Computed values

Calculations on delafossite CuFeO2 (R-3m) (transition: Néel) with HSE06 fit to orders yield a HSE06 Weiss constant from a fit to ordered spin states of 32 K. With evGW0 from r2SCAN, we obtain for CdSiP2 (I-42d) a smallest direct gap from eigenvalue self-consistent GW0 of 2.19 eV. Measurements on CdSiP2 (I-42d) find a smallest direct gap of 2.71 eV (300 K, reflectance spectra). Calculations on a (20-1)-oriented surface of PdIr7Co24Sc16 (C2/m) with r2SCAN yield a γ_surf of 1.94 J m⁻². Calculations on a (111)-oriented surface of CdLu2O4 (Fd-3m) with r2SCAN yield a γ_surf of 1.47 J m⁻². With r2SCAN+U, we obtain for Cr2FeLi3O6 (C2/m) a calculated density of 4.32 g/cm³ and a decomposition energy (negative if stable) of 9 meV atom⁻¹. Calculations on Co21Ge2B6 (Fm-3m) with r2SCAN yield a rigidity modulus of 89 GPa and an elastic modulus (E) of 236 GPa. With r2SCAN, we obtain for TlSbO3 (R-3) a magnetic moment of 0.00 Bohr magnetons per atom. Calculations on a (001)-oriented surface of α-Zn2BaAs2 (Pnma) with RPBE yield an Ead of H using RPBE of -0.07 eV. Calculations on InEr3S6 (Cmc21) with HSE06 (remark: 4f levels left out) yield a calculated direct gap Eg^dir of 3.18 eV and a calculated band-gap energy (incl. SOC) of 2.97 eV. Calculations on Zn2Au4Y3 (Amm2) with r2SCAN yield a calculated density of 10.51 g/cm³, a decomposition energy (negative if stable) of 9 meV atom⁻¹, an energy of cohesion of 4.02 eV/atom and a total density of states (TDOS) at EF of 0.58 per eV per atom. With r2SCAN+rVV10, we obtain for Sn2NaS3 (Immm) a ΔEf of -0.73 eV/atom. With G0W0 from r2SCAN, we obtain for In2Ba3O5Cl2 (I4/mmm) a calculated Eg (G0W0) of 3.51 eV. Calculations on GaGeSe (R-3m) with HSEsol yield a calculated direct gap Eg^dir of 1.05 eV, a calculated density of 5.07 g/cm³ and a decomposition energy (negative if stable) of 10 meV atom⁻¹. Calculations on a (10-2)-oriented surface of Pd2BiTe3 (P21) with r2SCAN yield a γ_surf of 0.36 J m⁻². With r2SCAN+rVV10, we obtain for a (111)-oriented surface of Zr2ScSi2 (P4/mbm) a γ_surf of 2.12 J m⁻². Calculations on Ir2Zr2Ca (I4/mmm) with r2SCAN yield a bulk elastic modulus of 96 GPa. With DD-RSH-CAM with spin-orbit coupling, we obtain for CdBiO3 (R3) a calculated DD-RSH-CAM Eg(min. direct) − Eg(fundamental) of 0.65 eV. Calculations on a (101)-oriented surface of ZnBa2Ge2O7 (P-421m) with r2SCAN+rVV10 (remark: about 1.2 eV more on a face of like energy) yield an electron affinity (semilocal DFT) of 2.07 eV and an ionization potential (semilocal DFT) of 5.79 eV. Calculations on GaNi2Ba2 (R-3m) with r2SCAN+rVV10 yield a ΔEf of -0.24 eV/atom. With HSE06, we obtain for NiTeO3 (Pnma) a calculated direct gap Eg^dir of 3.83 eV, a calculated density of 6.68 g/cm³ and a decomposition energy (negative if stable) of 58 meV atom⁻¹. With r2SCAN, we obtain for CuRh3Ti2 (P4/mmm) a rigidity modulus of 58 GPa and an elastic modulus (E) of 159 GPa. Calculations on a (110)-oriented surface of MnNaGe2O6 (C2/c) with r2SCAN+U yield an ionisation energy of 6.22 eV. Calculations on ZnNa2SiO4 (Pc) with r2SCAN yield a calculated density of 3.39 g/cm³, a decomposition energy (negative if stable) of -19 meV atom⁻¹ and an energy of cohesion of 4.80 eV/atom. Experiment gives it a density of 3.4 g/cm³ (single crystal). Calculations on Pd5KAs3 (Cmcm) with r2SCAN yield a volume per atom of 18.7 Å3/atom.